Computed values

optB88-vdW predicts that AgInTe2 in R-3m has a mean density of states in a window of roughly ±0.4 eV centred on E_F of 0.477 states/eV per atom. r2SCAN+D3(BJ) gives alpha-SnO in P4/nmm a mean density of states in a window of roughly ±0.4 eV centred on E_F of 0.038 states/eV per atom. r2SCAN+SOC predicts that substitutional Sr on the La site in α-ThSi2-type LaSi2 (1 of 10 replaced) has a mean density of states in a window of roughly ±0.4 eV centred on E_F of 0.410 states/eV per atom. PBE+D3(BJ) gives Ag3Cu3Sn2 in Pm a mean density of states in a window of roughly ±0.4 eV centred on E_F of 0.239 states/eV per atom. r2SCAN gives a 2D slab of WVSe4 (remark: doubtful) a mean density of states in a window of roughly ±0.4 eV centred on E_F of 0.259 states/eV per atom and a DOS spin polarization near E_F of -42.33 %. LDA predicts that ordered ScAl1.5Ga0.5 in R-3m has a mean density of states in a window of roughly ±0.4 eV centred on E_F of 0.536 states/eV per atom. r2SCAN gives CuGaS2 in Pmn21 a mean density of states in a window of roughly ±0.4 eV centred on E_F of 0.030 states/eV per atom. PBE+D3(BJ) predicts that a neutral S vacancy (site 4 of 10) in Hf2ZrNb2S10 in P1 (30-atom cell) has a mean density of states in a window of roughly ±0.4 eV centred on E_F of 0.265 states/eV per atom.